Simulation summary

Within DFT (r2SCAN), the (100) surface of WMo5 (P2/m) (5.4 Å film) is found to have a density of electronic states g(E) within roughly 0.2 eV on either side of the Fermi level of 1.109 states/eV per atom.

The (110) surface of Heusler ScCu2In (Fm-3m) (6.8 Å film) was studied in DFT (r2SCAN), where its density of electronic states g(E) within roughly 0.2 eV on either side of the Fermi level equals 0.597 states/eV per atom.

The (010) surface of Ru2Pt (Immm) (7.6 Å film) was studied in BLYP, where its density of electronic states g(E) within roughly 0.2 eV on either side of the Fermi level equals 1.480 states/eV per atom.

Within WC, AuCo(110) (No. 123) (9.8 Å slab) is found to have a density of electronic states g(E) within roughly 0.2 eV on either side of the Fermi level of 1.429 states/eV per atom, a DOS spin polarization near EF of -79.12 % and a maximum spin magnetic moment on a single atom of 1.909 Bohr magnetons.

Nb2AsP(010) (No. 44) (5.1 Å slab) was studied in DFT-PBEsol, where its density of electronic states g(E) within roughly 0.2 eV on either side of the Fermi level equals 0.939 states/eV per atom.

NiPtV(010) (No. 44) (9.1 Å slab) was studied in RPBE, where its density of electronic states g(E) within roughly 0.2 eV on either side of the Fermi level equals 1.299 states/eV per atom.

Within revPBE, alpha-Fe(111) (14.6 Å slab) is found to have a density of electronic states g(E) within roughly 0.2 eV on either side of the Fermi level of 1.062 states/eV per atom, a DOS spin polarization near EF of 27.34 % and a maximum spin magnetic moment on a single atom of 2.745 Bohr magnetons.

Within DFT-PBE, the (110) surface of Heusler Ni2MnSn (Fm-3m) (6.3 Å film) is found to have a density of electronic states g(E) within roughly 0.2 eV on either side of the Fermi level of 0.583 states/eV per atom, a DOS spin polarization near EF of -14.31 % and a maximum spin magnetic moment on a single atom of 4.004 Bohr magnetons.

Within optB86b-vdW, PbBaSO6(110) (No. 216) (8.8 Å slab) (remark: doubtful: the cell's symmetry or starting geometry may have kept it from a lower structure) is found to have a density of electronic states g(E) within roughly 0.2 eV on either side of the Fermi level of 1.288 states/eV per atom.

MoW(010) (No. 65) (6.7 Å slab) was studied in DFT-PBEsol, where its density of electronic states g(E) within roughly 0.2 eV on either side of the Fermi level equals 0.926 states/eV per atom.

Within RPBE, a thin film exposing the (110) face of BiNa (thickness ≈ 12 Å, indexed as {100} in the underlying cubic cell, Ag substituted for the outermost Na) (remark: doubtful) is found to have a density of electronic states g(E) within roughly 0.2 eV on either side of the Fermi level of 0.539 states/eV per atom.

AlB2-type NbB2 (P6/mmm) was studied in DFT (LDA), where its density of electronic states g(E) within roughly 0.2 eV on either side of the Fermi level equals 0.331 states/eV per atom and its Fermi velocity averaged over the Fermi surface equals 8.337 10⁵ m/s.

Within DFT-PBEsol, a thin film exposing the (110) face of TaTiSi4 (approximately 8 Å thick, indexed in the unit cell of the ordered structure) is found to have a density of electronic states g(E) within roughly 0.2 eV on either side of the Fermi level of 0.544 states/eV per atom.

Ni3FeB4(010) (No. 38) (5.7 Å slab) was studied in DFT-PBE, where its density of electronic states g(E) within roughly 0.2 eV on either side of the Fermi level equals 0.491 states/eV per atom, its DOS spin polarization near EF equals -4.07 % and its maximum spin magnetic moment on a single atom equals 1.745 Bohr magnetons.

Within DFT-PBEsol, PdRuSi4(11-20) (No. 166) (4.0 Å slab) is found to have a density of electronic states g(E) within roughly 0.2 eV on either side of the Fermi level of 0.301 states/eV per atom.

CuAuTi2(110) (No. 99) (4.5 Å slab) was studied in DFT-PBEsol, where its density of electronic states g(E) within roughly 0.2 eV on either side of the Fermi level equals 1.241 states/eV per atom.